DFT results

We ran HSEsol on an Al-for-Pd substitution (next to 7 Pd and 5 Ti) in Pd3Ti2 (#12) (1/18 substitution) and found that its DOS near EF (about ±0.4 eV) is 0.468 states/eV per atom.

We ran SevenNet-0 (machine-learned potential) on Hf2Ta6SiGe3 (C2) and found that its GH is 49.99 GPa, its Young's modulus (Voigt–Reuss–Hill average) is 137.9 GPa, its highest phonon frequency at q = 0 for the cell used in the calculation is 318.3 cm-1, its ΔE_mix vs. Fmm2 HfTa3Si2 and Fmm2 HfTa3Ge2 is 3.079 meV/atom, its Poisson's ratio from the Hill-averaged bulk and shear moduli is 0.379 and its polycrystalline longitudinal sound velocity is 4.385 km/s.

We ran PBEsol on a neutral Y vacancy defect (next to 2 As, 1 Au and 3 Se) in AuY4AsSe2 (#10) (32-site supercell, all Δμ = 0 relative to the elemental phases) and found that its formation enthalpy is 3.11 eV.

When a sheet of CoSb2O3Br2 (P-1) (1 layer) is calculated with r²SCAN+rVV10 (remark: not the ground state), the hole conductivity effective mass (directional harmonic mean) is 1.421 m_0 and the largest atomic spin magnetic moment is 2.541 μB.

When Sn2Hg2Ag4SOTe6 (#8) is calculated with SCAN+rVV10 (remark: doubtful: it includes the strain energy of another functional's geometry), the formation energy is -0.16 eV/atom.

We ran mBEEF on a sheet of VS2 (Cmce) (2 layers) and found that its conduction band minimum below the vacuum level is 5.90 eV.

We ran r2SCAN on rocksaline MoMgN2(11-20) (5.8 Å slab) and found that its E_vac − E_VBM is 3.34 eV.

We ran AM05 on Co4CaSrB4 (#22) (remark: doubtful: it includes the strain energy of another functional's geometry) and found that its formation energy is -0.32 eV/atom.

We ran HSE06 on the (010) surface of CdZnS2 (Cm) (9.8 Å film) and found that its conduction band minimum below the vacuum level is 3.69 eV.

We ran PBEsol on a Fe-for-Co substitution in HCoOCl (#186) (x_Fe = 5.56%) and found that its total magnetization of the cell is 55 μB and its largest atomic spin magnetic moment is 3.644 μB.

We ran r²SCAN+rVV10 on a vanadium-for-Ge substitution in GeSb2Te4 (#160) (1/4 substitution) and found that its unit-cell parameter a is 4.206 angstrom, its c-axis length is 42.67 angstrom, its doped-site bond distance d_avg, averaged over the 3 nearest neighbours is 2.835 angstrom and its volumetric strain based on volume per atom is -1.266 %.

When a Se-for-I substitution in NaH4O2I (#2) (1/6 substitution) is calculated with HSE06, the unit-cell parameter a is 5.985 angstrom, the unit-cell parameter b is 7.197 angstrom, the c-axis length is 7.051 angstrom, the doped-site bond distance d_avg, averaged over the 4 nearest neighbours is 2.576 angstrom and the volumetric strain based on volume per atom is -2.017 %.